First-principles data

crystal  symmetry  case  method  remark  result
Mg2Hg3SeTe4  R3m  -  GGA-PBEsol  -  ΔHf -0.41 eV per atom
La3FeBi  R3m  +2% biaxial strain in the (0001) plane, other dimensions held  GGA-PBEsol  without LO-TO splitting  top zone-centre optical mode 120 cm^-1
ZrTaRu2  P4/mmm  -  GGA-PBEsol  -  softest optical mode frequency at q = 0 (negative if unstable) 103.2 cm^-1
Sc6CoNi3Zn2  I4mm  -0.8% biaxial strain in the (001) plane  r²SCAN  -  ε⊥ (normal to the (001) plane) 0.690 %
Ca2AsI  R3m  -  r2SCAN0  -  calculated energy gap 3.23 eV
InAl3As2Sb2  R3m  -3% biaxial strain in the (0001) plane  PET-OMAD-S (machine-learned potential)  -  E(ε) − E(0) 18.28 meV atom⁻¹; average in-plane stress (tensile positive) -3.687 GPa
ZrCu5P  P4/mmm  -  WC  -  near-Fermi-level density of states (DOS, window half-width ≈ 0.2 eV) 0.680 states/eV per atom
Ag2ZrCl6  R-3  -1% biaxial strain in the (0001) plane  PET-MAD-S 1.6+D3(BJ) (machine-learned potential)  -  E(ε) − E(0) 0.546 meV atom⁻¹; average in-plane stress (tensile positive) -0.381 GPa
RbLiTiF6  P312  -  PET-MAD-S 1.6 (machine-learned potential)  -  mean atomic volume 15.8 Å3/atom
In5GaP2Sb4  Cm  -  HSE  doubtful: the gap is so narrow that the bands may be inverted  me* 0.03 m0
MnCoP4  P2/m  -  TM  -  total magnetic moment per atom 0.14 Bohr magnetons per atom
GeSbSe3  R-3  +1% uniaxial strain along [1-100], other dimensions held  PET-OMat-S+D3(BJ) (machine-learned potential)  -  E(ε) − E(0) 0.562 meV atom⁻¹; uniaxial stress (+ tensile, − compressive) 0.626 GPa